Simulation summary

Calculations on hexagonal ScAl<sub>2</sub> (space group P6/mmm, hexagonal) with DFT-PBEsol yield a density of states within about 0.2 eV of the Fermi level of 0.373 states/eV per atom, a mean Fermi velocity of 5.669 10⁵ m/s, a Drude plasma energy (mean over directions) of 4.519 eV, a Drude plasma energy (in the basal plane) of 3.632 eV, a Drude plasma energy (along c) of 5.905 eV and a resistivity times mean free path, ρλ (mean over directions) of 15.98 10⁻¹⁶ Ω m².
With DFT (LDA), we obtain for HfZrPtSe6 (space group P3m1) a density of states within about 0.2 eV of the Fermi level of 0.163 states/eV per atom.
With DFT-PBEsol, we obtain for CrB-type niobium monoboride a density of states within about 0.2 eV of the Fermi level of 0.236 states/eV per atom and a mean Fermi velocity of 6.020 10⁵ m/s.
With DFT-r2SCAN, we obtain for tetragonal Hf<sub>2</sub>ZrInC (space group P4/mmm, tetragonal) (at the lattice parameters of Hf<sub>2</sub>TiInC) a density of states within about 0.2 eV of the Fermi level of 0.473 states/eV per atom, a Drude plasma energy (mean over directions) of 3.602 eV, a Drude plasma energy (in the basal plane) of 3.925 eV, a Drude plasma energy (along c) of 2.848 eV, a resistivity times mean free path, ρλ (mean over directions) of 16.52 10⁻¹⁶ Ω m² and a resistivity times mean free path, ρλ (in the basal plane) of 13.94 10⁻¹⁶ Ω m².
Calculations on hexagonal Zn<sub>2</sub>Sb (space group P6<sub>3</sub>/mmc, hexagonal) with DFT-r2SCAN yield a density of states within about 0.2 eV of the Fermi level of 0.337 states/eV per atom, a Drude plasma energy (mean over directions) of 7.911 eV, a Drude plasma energy (in the basal plane) of 7.103 eV, a Drude plasma energy (along c) of 9.318 eV, a resistivity times mean free path, ρλ (mean over directions) of 9.571 10⁻¹⁶ Ω m² and a resistivity times mean free path, ρλ (in the basal plane) of 11.81 10⁻¹⁶ Ω m².
Calculations on tetragonal RuNiCuAl<sub>2</sub> (space group I4mm, tetragonal) (-1.2% uniaxial deformation along [110]) with DFT-HSE06 yield a density of states within about 0.2 eV of the Fermi level of 0.294 states/eV per atom.
Calculations on tetragonal SrAu<sub>2</sub>Al<sub>2</sub> (space group I4/mmm, tetragonal) with DFT-r2SCAN yield a density of states within about 0.2 eV of the Fermi level of 0.469 states/eV per atom, a Drude plasma energy (mean over directions) of 5.934 eV, a Drude plasma energy (in the basal plane) of 6.485 eV, a resistivity times mean free path, ρλ (mean over directions) of 11.29 10⁻¹⁶ Ω m², a resistivity times mean free path, ρλ (in the basal plane) of 9.493 10⁻¹⁶ Ω m² and a resistivity times mean free path, ρλ (along c) of 18.15 10⁻¹⁶ Ω m².
With rVV10, we obtain for monoclinic VF<sub>2</sub>Cl<sub>2</sub> (space group P2/c, monoclinic) (at 3 GPa) (remark: doubtful: two programs disagree under rVV10) a density of states within about 0.2 eV of the Fermi level of 0.685 states/eV per atom.
With rVV10, we obtain for trigonal Ga<sub>4</sub>N<sub>3</sub>As (space group P3m1, trigonal) a density of states within about 0.2 eV of the Fermi level of 0.111 states/eV per atom.
With optB88-vdW, we obtain for Nb3Co2Cu (space group P-3m1) a density of states within about 0.2 eV of the Fermi level of 0.891 states/eV per atom.
Calculations on monoclinic Mo<sub>3</sub>Cu (space group P2/m, monoclinic) with AM05 yield a density of states within about 0.2 eV of the Fermi level of 0.788 states/eV per atom and a mean Fermi velocity of 3.989 10⁵ m/s.
With DFT-r2SCAN, we obtain for tetragonal V<sub>5</sub>MoSi<sub>2</sub> (space group P-4m2, tetragonal) (remark: doubtful: the average over energy may be far from the value at the Fermi level itself, and can even change the other way) a density of states within about 0.2 eV of the Fermi level of 1.172 states/eV per atom.
With DFT-PBEsol, we obtain for orthorhombic Mg<sub>5</sub>Cu<sub>3</sub> (space group Cmmm, orthorhombic) (at the lattice parameters of Mg<sub>5</sub>Au<sub>3</sub>) a density of states within about 0.2 eV of the Fermi level of 0.315 states/eV per atom.
With LAK, we obtain for hexagonal VIrGa (space group P-62m, hexagonal) a density of states within about 0.2 eV of the Fermi level of 0.467 states/eV per atom.
Calculations on monoclinic AuGa (space group P2<sub>1</sub>/m, monoclinic) with rev-vdW-DF2 yield a density of states within about 0.2 eV of the Fermi level of 0.277 states/eV per atom and a mean Fermi velocity of 9.449 10⁵ m/s.
Calculations on BaIrRhP2 (space group I-4m2) with DFT-HSE06 yield a density of states within about 0.2 eV of the Fermi level of 0.403 states/eV per atom, a shear modulus (Hill average) of 61.40 GPa, a Young's modulus (Hill average) of 154.6 GPa, an elastic constant C11 of 240.4 GPa, an elastic constant C12 of 100.6 GPa and an elastic constant C13 of 50.97 GPa.